Simulation summary

In the lab, Cs2LiYBr6 (Fm-3m) shows a = 11.047 Å (elpasolite (cubic K2NaAlF6 type), powder X-ray diffraction). In the lab, Cs2LiYBr6 (Fm-3m) shows a density of 4.1 g/cm³ (Ce-doped). When elpasolite Cs2LiYBr6 is calculated with HSE06, the crystal density is 4.046 g cm⁻³, the average nearest-neighbor distance is 3.014 angstrom, the lattice parameter a is 11.13 angstrom and the average of the 6 shortest interatomic distances from the Y site is 2.784 angstrom.
When MgLaCu2 [Fm-3m, #225] (+3.6% equibiaxial strain in (111), other strain components zero) is calculated with optB88-vdW, the average DOS within approximately ±0.2 eV of the Fermi level is 0.737 states/eV per atom, the mean carrier speed at the Fermi energy is 4.115 10⁵ m/s and the average in-plane normal stress (+ tensile, − compressive) is 3.727 GPa.
We ran PBEsol on K2NiF4-type Sr2VO4 (+3% (001) biaxial strain) and found that its lowest ω_opt(Γ) (< 0 if imaginary) is 111.4 cm-1.
We ran r²SCAN+SOC on TaNb5S6 [P-31m, #162] (+3% equibiaxial strain in (0001), other strain components zero) and found that its average DOS within approximately ±0.4 eV of the Fermi level is 0.637 states/eV per atom, its strain energy Es is 32.52 meV per atom and its average in-plane normal stress (+ tensile, − compressive) is 10.54 GPa.
We ran PBEsol+SOC on ScTiRh [P4/nmm, #129] and found that its average DOS within approximately ±0.2 eV of the Fermi level is 0.920 states/eV per atom.
We ran PBEsol on CaCdZnO3 [P21/m, #11] and found that its Debye temperature ΘD from the average sound velocity is 418.4 K.
When Ga5In3N6As2 [P3m1, #156] is calculated with HSEsol, the V/N is 15.0 Å^3/atom.
We ran PBEsol on HfTiN2 [P-3m1, #164] and found that its resistivity ρ at 300 K is 17.5 micro-ohm cm.
We ran WC on Cu2CdSiSe3Te [Cm, #8] (remark: doubtful: the gap is so narrow that the bands may be inverted) and found that its hole effective mass (harmonic mean over directions) is 0.188 m₀.
When Sb2O2Se [I4/mmm, #139] is calculated with SevenNet-0 (machine-learned potential), the C44 is 10.54 GPa and the ν (Hill average) is 0.360.
When AlHf4N4 [I4/m, #87] is calculated with HISS, the V/N is 12.1 Å^3/atom.
We ran r²SCAN on ilmenite-type MgSnO3 and found that its G_VRH is 85.88 GPa, its modulus of elasticity (Hill average) is 219.0 GPa, its C11 is 310.4 GPa, its C12 is 129.9 GPa, its C13 is 86.98 GPa and its C33 is 249.7 GPa.
When Cd5ZnSSe5 [R3, #146] (+0.5% (0001) biaxial strain) is calculated with HSE12s, the calculated minimum direct band gap is 1.861 eV, the strain energy Es is 0.398 meV per atom and the average in-plane normal stress (+ tensile, − compressive) is 0.469 GPa.
We ran PBEsol on YGa6AlN8 [P-42m, #111] and found that its V/N is 12.0 Å^3/atom.
When Ge5SnN8 [R-3m] is calculated with r²SCAN, the lowest ω_opt(Γ) (< 0 if imaginary) is 127.2 cm-1, the κl,avg (300 K) is 32.58 W/(m·K), the phonon thermal conductivity κph in the plane normal to c at 300 K is 32.05 W/(m·K) and the directionally averaged lattice thermal conductivity at 300 K without isotope scattering is 34.30 W/(m·K).
When In4Al3PAs6 [R3m, #160] is calculated with PBEsol, the hole effective mass (harmonic mean over directions) is 0.102 m₀.
When Pt5InAl4 [P4/mmm] is calculated with MACE-MPA-0 (machine-learned potential), the V/N is 15.4 Å^3/atom.
When MgYPdAg [F-43m] is calculated with HSE06, the E_f is -0.61 eV/atom.
When Sb6GaP4As3 [R3m, #160] (lattice fixed to that of In6GaP4As3) is calculated with PBEsol (remark: without LO-TO splitting), the maximum zone-center phonon frequency (no LO-TO splitting) is 278 cm-1.
When TiPtPd2 [P4/mmm, #123] is calculated with vdW-DF2, the E_f is -0.66 eV/atom.
When Hf3GaN2 [Immm] is calculated with r²SCAN, the V/N is 14.3 Å^3/atom.
We ran r²SCAN on MgHgZn2S4 [I-42m, #121] and found that its static dielectric constant is 9.9.
When BaCaMg [I4mm, #107] (+2% (110) biaxial strain) is calculated with PBEsol, the calculated bandgap energy is 0.00 eV.
When Al3BSbAs3 [Amm2, #38] is calculated with HSE06 (remark: doubtful: it includes the strain energy of another functional's geometry), the E_mix (ref. Al3BSb4 and Al3BAs4, both Amm2) is -47.57 meV per atom.